Computed values

PET-OMat-S (machine-learned potential) run on MgGa2S4 (P-42m) (remark: without LO-TO splitting) finished: highest zone-center phonon = 340 cm⁻¹
r2SCAN meta-GGA run on BeZnTe2 (Pmn21) finished: mean lattice thermal conductivity at 300 K = 16.12 W/(m K), mean lattice thermal conductivity at 300 K with a single isotope of each element = 17.18 W/(m K)
DFT (PBEsol) run on MgCu2In (Fm-3m) (remark: without LO-TO splitting) finished: highest zone-center phonon = 251 cm⁻¹
HSE06 hybrid DFT run on WRu₃ intermetallic (P6₃/mmc, #194) finished: density of states within about 0.2 eV of the Fermi level = 0.852 states/eV per atom